Computed values

GGA-PBEsol predicts that orthorhombic CuIrGeS4 (space group Imma) has a computed largest Eg near the Fermi energy of 0.565 eV and a computed energy separation between the highest filled and lowest empty states of 0.565 eV.